First-principles data

single Cu adatom on a 1.5% biaxially compressed Cu(100) surface; RPBE (remark: the same calculation in r2SCAN+rVV10 missed its lab check on metal adatoms); adsorption energy from the free atom (negative if bound): -2.477 eV